Computed values

| formula | symmetry | method | result |
|---|---|---|---|
| Cu2TiF6 | No. 162 | HSE | density ρ 4.320 g/cm³; average nearest-neighbor distance 1.961 Å; length of lattice vector a 5.201 Å; c-axis length 4.741 Å; average distance from Cu to its 6 nearest neighbors 2.243 Å |
| Ag3AuAl4O8 | No. 44 | r²SCAN | density ρ 7.117 g/cm³; average nearest-neighbor distance 1.958 Å; length of lattice vector a 2.885 Å; length of lattice vector b 24.50 Å; c-axis length 4.994 Å; average distance from Ag to its 2 nearest neighbors 2.120 Å |